Computed values

We ran TM on InGeTe3 in R-3 (remark: doubtful) and found that its orientationally averaged effective hole mass (harmonic average) is 0.348 mₑ.

When C14H8S2 in P2_1/c is calculated with rVV10, the average electron effective mass is 2.02 mₑ.

We ran LDA on SnMo3SSe7 in P3m1 and found that its electronic density of states near the Fermi level (within about 0.4 eV) is 0.223 states/eV per atom.

We ran r2SCAN+rVV10 on CI2Se4 in Pna2_1 (at 2 GPa) and found that its average electron effective mass is 0.40 mₑ.

We ran r²SCAN on Cu3Te2 in Cmcm (keeping the Pd3Te2 lattice) and found that its mean nearest-neighbour (NN) spacing is 2.645 angstrom and its avg. 1NN shell distance (Cu site) is 2.905 angstrom.

When CaZrPb2O6 in F-43m is calculated with HSE06, the ρ_calc is 7.402 g cm⁻³, the mean nearest-neighbour (NN) spacing is 2.236 angstrom, the a is 8.320 angstrom and the average distance from the Zr site to its 6 nearest neighbors is 2.054 angstrom.

When Pt2PbSn in Fdd2 is calculated with SOGGA, the E_form is -0.40 eV atom⁻¹.

We ran HSE06 on Rb2I3BrF2 in Amm2 (Amm2-ordered, unlike-pair fraction 0%) and found that its E_form is -1.40 eV atom⁻¹.

We ran PBEsol on Zn2GaMg in Pmma and found that its volume is 16.3 Å³/atom.

When IrSeF in P3m1 (keeping the IrSF lattice) is calculated with PET-MAD-S 1.6+D3(BJ) (machine-learned potential), the bulk modulus B0 is 94 GPa.

When Hf5Ga2C3 in R-3m (ε_biax = +1.6% in the (10-10) plane, all other strains zero) is calculated with r²SCAN, the mean nearest-neighbour (NN) spacing is 2.403 angstrom, the shortest center-to-vertex distance in the Hf coordination polyhedron is 2.228 angstrom and the distance from Hf to its farthest first-shell neighbor is 2.372 angstrom.

When Sr4O3 in R-3m (at 4 GPa) is calculated with PBEsol, the volume is 19.5 Å³/atom.

When PtIn4 in Im-3m is calculated with MS-B86bl, the E_form is -0.12 eV atom⁻¹.

When Y4PAsSb2 in P2/m (keeping the Sc4PAsSb2 lattice) is calculated with HSE06, the electronic density of states near the Fermi level (within about 0.2 eV) is 0.107 states/eV per atom.

When Y2AsSb in P4/mmm is calculated with HSE06, the calculated bandgap is 0.00 eV.

We ran r²SCAN on Rh3MnAs4 in Pm and found that its polycrystalline longitudinal sound velocity is 4.714 km s⁻¹, its transverse acoustic velocity vT in polycrystalline form is 2.554 km s⁻¹ and its Debye temperature (elastic) is 338.2 K.

We ran HSE06 on SnHgSe2 in P3m1 and found that its calculated bandgap is 0.37 eV.

We ran PBEsol on Pb4SnS4Te in I4mm (+1% [100] uniaxial strain, lateral dimensions fixed) and found that its strain energy Es is 0.580 meV atom⁻¹ and its uniaxial stress (tension positive) is 0.750 GPa.

We ran PBEsol on MnBiO4 in I4_1/amd (90° spiral magnetic order) and found that its mean nearest-neighbour (NN) spacing is 1.815 angstrom.

When Al2Se3S2 in Cm (+1% uniaxial strain along [010]) is calculated with MGGAC, the calculated direct gap Eg,dir is 2.871 eV.

When Li3MgGa4 in P-4m2 is calculated with r²SCAN, the calculated bandgap is 0.00 eV.

We ran DSH on CsMg4SbAs2 in P4/mmm and found that its calculated direct gap Eg,dir is 1.810 eV.

When Zn5Al2 in I4/mmm (at 2.5 GPa) is calculated with r2SCAN+SOC, the electronic density of states near the Fermi level (within about 0.2 eV) is 0.241 states/eV per atom.

When NiMn in P4/mmm is calculated with LDA, the net spin moment is 0.00 μ_B/atom.